Calculated properties

DFT (r2SCAN) gives B substituting for Cu in T′-phase La2CuO4 (1 in 5) a N(E) within ~0.4 eV of EF of 0.090 states/eV per atom. r²SCAN+rVV10 gives MnPt₂Zn₈ (Immm) (remark: not the ground state) a N(E) within ~0.4 eV of EF of 0.306 states/eV per atom, a spin polarization near the Fermi level of -10.01 % and a largest on-site spin moment of 3.742 Bohr magnetons. DFT-PBEsol predicts that a neutral vacancy on the Ge sublattice (V_Ge) in Hf₂TaGe₂ (P4/mbm) (30 atoms/cell) has a N(E) within ~0.4 eV of EF of 0.561 states/eV per atom. hybrid DFT (HSE06) predicts that Ge on the Al site (Ge_Al) (next to 3 Ni and 3 Pd) in Zr₂PdNi₃Al₂ (P3m1) (1 out of 8) has a N(E) within ~0.4 eV of EF of 0.435 states/eV per atom. r²SCAN+rVV10 gives Cu3Au-type Ni₃Sn a N(E) within ~0.4 eV of EF of 0.749 states/eV per atom. mBEEF predicts that Ir₂CuPd (F222) has a N(E) within ~0.4 eV of EF of 0.823 states/eV per atom. hybrid DFT (HSE06) gives Ga on the Zn site (Ga_Zn) in YZnGe (P6₃/mmc) (1 out of 12) a N(E) within ~0.4 eV of EF of 0.206 states/eV per atom. hybrid DFT (HSE06) predicts that Ru on the Al site (Ru_Al) in 211 MAX phase Ti₂AlC (1 out of 8) has a N(E) within ~0.4 eV of EF of 0.410 states/eV per atom.